Simulation summary

RbBe2F5 in C2, neutral H interstitial, 32-atom cell, from the pure elements by DFT (LDA) (remark: doubtful: it includes the strain energy of another functional's geometry) → energy of formation 2.32 eV
Pb₅Sn₃S₈ in Pmm2, No. 25, Sn(Pb)× defect (site 1 of 4), relative to the pure elements, supercell of 32 atoms by hybrid DFT (HSE06) (remark: doubtful: it includes the strain energy of another functional's geometry) → energy of formation 0.38 eV
Cd₅Zn₃Se₈ in Cm, No. 8, Cd(Zn)× defect (site 1 of 3), relative to the pure elements, supercell of 32 atoms by hybrid DFT (HSE06) (remark: doubtful: it includes the strain energy of another functional's geometry) → energy of formation 0.13 eV
TaMoCo₅Al in Amm2, No. 38, V(Co)× defect (site 3 of 3), relative to the pure elements, supercell of 32 atoms by r²SCAN+rVV10 → energy of formation 0.93 eV